{"compound": "Ge4RuP4", "space_group": "P1", "system": "-2.25% uniaxial strain along [100]", "method": "r²SCAN", "harmonic average of the effective mass of holes over crystal directions [mₑ]": 1.083, "E(ε) − E(0) [meV atom⁻¹]": 4.615, "uniaxial stress (tension positive) [GPa]": -3.475}